Simulation summary

formula  system  method  remark  result
CH2CHCCH2O on the (10-11) surface of ruthenium  -  r2SCAN+rVV10//rev-vdW-DF2  the same calculation in rev-vdW-DF2 missed its lab check  formation energy (against CH4(g), H2O(g) and H2(g)) 2.58 eV
CH2CH2OH on Br-precovered Mo(110) (5.3 Br/nm²)  1.12 nm² cell  RPBE//rev-vdW-DF2  the same calculation in rev-vdW-DF2 missed its lab check on clean surfaces; the layer rearranges into a higher form than its reference, and a lower one may exist  formation energy (against CH4(g), H2O(g) and H2(g)) 2.95 eV; change in adsorption energy from the clean surface (positive if weaker) 0.76 eV
SiF2N(CH3)2 adsorbed on Si-terminated hexagonal MoSi2(10-11)  -  rev-vdW-DF2  this method missed its lab check  formation energy (against CH4(g), NH3(g), SiH4(g), HF(g) and H2(g)) -2.52 eV
SiH2CH3 on Si-terminated Mo3Si(110)  -  r2SCAN+rVV10//rev-vdW-DF2  the same calculation in rev-vdW-DF2 missed its lab check  formation energy (against CH4(g), SiH4(g) and H2(g)) -1.20 eV
N on O's site in amorphous In-Ga-Zn oxide (In:Ga:Zn = 2:1:2)  at an O site originally bonded to Ga at 1.82 Å, Ga at 1.85 Å, Zn at 1.98 Å, Fermi level at the conduction band minimum, against ½N2 and ½O2  DFT-r2SCAN  a learned potential made the glass; not checked against measurements, and a related check on crystals missed; a single hole may be bound too weakly; one site in one model  formation energy (charge 0) 4.51 eV
interstitial N2 in a-InGaZnO with In:Ga:Zn = 3:1:2  at a site beside a void where it rests at charge 0 as an N2 molecule, with N bonded to Zn at 2.27 Å, and N bonded to no metal, Fermi level at the conduction band minimum, against N2 gas  HISS  a learned potential made the glass; not checked against measurements; without dispersion; one site in one model  formation energy (charge 0) 1.30 eV
hydrogen-occupied oxygen vacancy (one H) in a-In-Ga-Zn-O, metal atomic ratio In:Ga:Zn = 1:3:6  mean over sites, Fermi level at the conduction band minimum, against ½O2 and ½H2  HISS  a learned potential made the glass; not checked against measurements; some of its traps are shallow in r2SCAN, and may ionise in a larger cell  formation energy (charge -1) 4.38 eV
atomic B adsorbed on Ru/Si-terminated CsCl-type RuSi(110)  -  rev-vdW-DF2  this method missed its lab check  formation energy (against BH3(g) and H2(g)) -0.20 eV
CN on N-precovered Rh(111) (6.0 N/nm²)  1.01 nm² cell  r2SCAN+rVV10//rev-vdW-DF2  the same calculation in rev-vdW-DF2 missed its lab check on clean surfaces; the layer has a lower arrangement that the search missed; the slab's lower magnetic state isn't used  formation energy (against CH4(g), NH3(g) and H2(g)) 2.89 eV; change in adsorption energy from the clean surface (positive if weaker) 0.57 eV
F on O's site in amorphous InGaZnO4 (cooled at 3 K/ps)  at an O site originally bonded to Ga at 1.90 Å, Zn at 1.92 Å, Zn at 2.01 Å, In at 2.30 Å, Fermi level at the conduction band minimum, against ½F2 and ½O2  HSE06 (relaxed in HSE06)  a learned potential made the glass; not checked against measurements; one site in one model  formation energy (charge +1) -0.48 eV
peroxy linkage formed by self-trapped holes (charge state +2) in an amorphous oxide of In and Zn in the atomic ratio 2:1  on atoms within a few Å of an O site at the top of the valence band, originally bonded to Zn at 1.89 Å, In at 2.05 Å, Zn at 2.10 Å, In at 2.19 Å, Fermi level at the conduction band minimum, against the perfect film  HISS  a learned potential made the glass; not checked against measurements, and a related check on crystals missed; one site in one model; includes a lasting rearrangement of the glass  formation energy (charge +2) 3.38 eV
CHCHCHCHC adspecies on the Si termination of C54 TiSi2(111)  -  RPBE//rev-vdW-DF2  the same calculation in rev-vdW-DF2 missed its lab check; the surface itself rearranges  formation energy (against CH4(g) and H2(g)) 6.88 eV